formula	symmetry	case	functional	remark	result
Bi$_2$Sn$_3$PdSr$_3$	P31m	neutral missing Sr atom (v$_\text{Sr}$), cell size N$_{atoms}$ = 27	DFT-HSE06	-	average DOS within approximately ±0.4 eV of the Fermi level 0.372 states/eV per atom
Fe$_3$CrSb$_4$	P$\bar{3}$m1	(10$\bar{1}$0) facet, film 3.4 angstroms in thickness	DFT-HSE06	-	calculated bandgap 0.0 eV
Pt$_2$EuSi$_2$	Fmmm	neutral antisite Si on the Pt sublattice (Si$_\text{Pt}$), 30 atoms per supercell, pure elements as reference	DFT-PBEsol	-	ΔE$_f$ 1.5 eV
VHfO$_4$	Pmmm	(100) facet, film 7.7 angstroms in thickness	DFT-PBEsol	-	average DOS within approximately ±0.2 eV of the Fermi level 0.354 states/eV per atom; spin polarization near E$_F$ 94.44 %; maximum local spin moment 1.014 μ_B
Ba2GaSn6	Fm-3m	Al substituting for Ga, 1 in 4	SCAN+rVV10	doubtful: it includes the strain energy of another functional's geometry	substitution energy E$_{sub}$ 0.2 eV
InAgAuY	F$\bar{4}$3m	(110) facet, film 7.3 angstroms in thickness	TM	-	average DOS within approximately ±0.2 eV of the Fermi level 0.668 states/eV per atom
Pt$_2$W$_5$Cr	P$\bar{4}$m2	-	optB86b-vdW	doubtful: it includes the strain energy of another functional's geometry	ΔE$_f$ 0.0 eV/atom
GaZn$_3$Ca	I4mm	-	DFT-r2SCAN	-	a-axis lattice constant 4.176 angstrom; lattice constant c 10.69 angstrom